DFT results

We ran RPBE//rev-vdW-DF2 on the reaction Ni(acac)2(g) + 6 HCOOH(g) → Ni(s) + 16 CO(g) + 13 H2(g) (acac: acetylacetonate) (remark: this method missed its lab check, putting depositions too far uphill) and found that its ΔEel for the reaction is 17.82 eV, its reaction free energy at 200 °C with each gas at 1 bar is -0.37 eV, its reaction free energy at 300 °C with each gas at 1 bar is -3.43 eV and its reaction free energy at 400 °C with each gas at 1 bar is -6.51 eV. When the reaction Ni(CH2CHCH2)2(g) + 3 Al(CH3)3(g) → NiAl(s) + 2 Al(CH2CHCH2)(CH3)2(g) + 5 CH3(g) is calculated with RPBE//rev-vdW-DF2 (remark: this method missed its lab check, putting depositions too far uphill), the ΔEel for the reaction is 6.58 eV, the reaction free energy at 200 °C with each gas at 1 bar is 4.31 eV, the reaction free energy at 300 °C with each gas at 1 bar is 3.91 eV and the reaction free energy at 400 °C with each gas at 1 bar is 3.52 eV. When the reaction Ti(C6H6)2(g) + (CH3)3CNH2(g) → TiN(s) + 2 C6H6(g) + CH3C(CH2)CH3(g) + 3/2 H2(g) is calculated with optB88-vdW//rev-vdW-DF2 (remark: this method missed its lab check, putting depositions too far uphill), the ΔEel for the reaction is -2.38 eV, the reaction free energy at 200 °C with each gas at 1 bar is -4.32 eV, the reaction free energy at 300 °C with each gas at 1 bar is -4.64 eV and the reaction free energy at 400 °C with each gas at 1 bar is -4.97 eV. We ran r2SCAN+rVV10//rev-vdW-DF2 on the reaction 26 TiSi(s) + Ti(N(CH3)2)3Cp(g) → 13 TiSi2(s) + 11 TiC(s) + 3 TiN(s) + 23/2 H2(g) (remark: this method missed its lab check, putting depositions too far uphill) and found that its ΔEel for the reaction is -8.44 eV, its reaction free energy at 200 °C with each gas at 1 bar is -16.96 eV, its reaction free energy at 300 °C with each gas at 1 bar is -18.16 eV and its reaction free energy at 400 °C with each gas at 1 bar is -19.38 eV. We ran RPBE//rev-vdW-DF2 on the reaction Cu(hfac)2(g) + Al(CH3)3(g) → CuAl(s) + 7/4 Hhfac(g) + 3/4 CH3CCH(g) + 3/2 CH3F(g) + 1/2 CO(g) (Hhfac: hexafluoroacetylacetone (enol), hfac: hexafluoroacetylacetonate) (remark: this method missed its lab check, putting depositions too far uphill) and found that its ΔEel for the reaction is 0.55 eV, its reaction free energy at 200 °C with each gas at 1 bar is -1.21 eV, its reaction free energy at 300 °C with each gas at 1 bar is -1.57 eV and its reaction free energy at 400 °C with each gas at 1 bar is -1.91 eV. When the reaction Zr(CH3O)(MeCp)2(CH3)(g) + 25/6 AlH3(N(CH3)3)(g) → ZrAl3(s) + 7/6 Al(MeCp)(g) + cyclo[C(CH2)CHCHCHCH](g) + 25/6 N(CH3)3(g) + CO(g) + 55/6 H2(g) is calculated with RPBE//rev-vdW-DF2 (remark: this method missed its lab check, putting depositions too far uphill), the ΔEel for the reaction is 4.04 eV, the reaction free energy at 200 °C with each gas at 1 bar is -3.77 eV, the reaction free energy at 300 °C with each gas at 1 bar is -5.19 eV and the reaction free energy at 400 °C with each gas at 1 bar is -6.62 eV. We ran r2SCAN+rVV10//rev-vdW-DF2 on the reaction ZrCpCl3(g) + 11/2 SiHCl3(g) + 5/2 H2(g) → ZrSi2(s) + 7/2 SiCl4(g) + 5/2 C2H4(g) + 11/2 HCl(g) (remark: this method missed its lab check, putting depositions too far uphill) and found that its ΔEel for the reaction is 5.68 eV, its reaction free energy at 200 °C with each gas at 1 bar is 4.41 eV, its reaction free energy at 300 °C with each gas at 1 bar is 4.10 eV and its reaction free energy at 400 °C with each gas at 1 bar is 3.80 eV. We ran r2SCAN+rVV10//rev-vdW-DF2 on the reaction 6 Cu(s) + O3(g) → 3 Cu2O(s) (remark: not checked against measurements) and found that its ΔEel for the reaction is -6.23 eV, its reaction free energy at 200 °C with each gas at 1 bar is -5.47 eV, its reaction free energy at 300 °C with each gas at 1 bar is -5.32 eV and its reaction free energy at 400 °C with each gas at 1 bar is -5.18 eV.